Calculations on Co3 Ir1 Si8 (space group R-3m, No. 166) (pressurized to 4 GPa) with DFT (LDA) yield a density of states N(E) averaged over approximately EF ± 0.4 eV of 0.331 states/eV per atom.
Calculations on Ga3N2As (space group P3m1) with DFT-PBEsol yield a density of states N(E) averaged over approximately EF ± 0.4 eV of 0.127 states/eV per atom.